Formula & Space group & Method & Bulk modulus K [GPa] \\
\hline
orthorhombic CdHgOSe & Pca2_1, no. 29 & r2SCAN & 61 \\
orthorhombic barium bismuth oxide (Ba2Bi2O5) & Pbam, no. 55 & r²SCAN+U & 71 \\
hexagonal Co-Ru compound Co3Ru & P-6m2, no. 187 & r2SCAN & 241 \\
Mn2InN & R-3m & r2SCAN & 84 \\